DFT results

Pt_5 on β-Si3N4(10-10) (4.5 NH2 nm⁻² and 4.5 NH nm⁻²), lowest-energy structure found, unreacted with the surface by GGA-PBEsol (remark: the same calculation in r2SCAN+rVV10 missed its lab check; an atom lies within the surface; may include a change of the surface itself; a lower flat form between the capping groups may have been missed; rests on an intact structure that is metastable against reacting with the surface; the flat form isn't level) → energy cost of splitting off one atom as an isolated adatom 1.49 eV
3-atom Nb cluster on the bare GaN(10-10) surface, lowest-energy structure found, unreacted with the surface by GGA-PBEsol (remark: the same calculation in r2SCAN+rVV10 missed its lab check; the intact adatom is only metastable; rests on an intact structure that is metastable against reacting with the surface; the flat form isn't level) → energy cost of splitting off one atom as an isolated adatom 1.12 eV
a 5-atom Fe cluster on bare Si(100), with buckled dimers (p(2×2)), lowest form found, unreacted with the surface by r2SCAN+rVV10 (remark: this method missed its lab check; an atom lies within the surface; may include a change of the surface itself; includes the cost of raising sunken adatoms to the surface; includes a change of depth between the clusters; the intact adatom is only metastable; rests on an intact structure that is metastable against reacting with the surface; the flat form isn't level) → energy cost of splitting off one atom as an isolated adatom 0.70 eV
6-atom Au cluster on the bare InP(110) surface, lowest-energy structure found, unreacted with the surface by GGA-PBEsol (remark: the same calculation in r2SCAN+rVV10 missed its lab check; may include a change of the surface itself; rests on an intact structure that is metastable against reacting with the surface; the program warned about an electronic state; the flat form isn't level) → energy cost of splitting off one atom as an isolated adatom 1.13 eV